Calculated properties

At the HSE06 level, HfMoZrCN2 (Cmcm) (remark: doubtful: the cell and its end members may not have kept one structure) shows an energy of mixing from Hf2ZrCN2 and Mo2ZrCN2 in the I4/mmm structure of 0.846 meV/atom.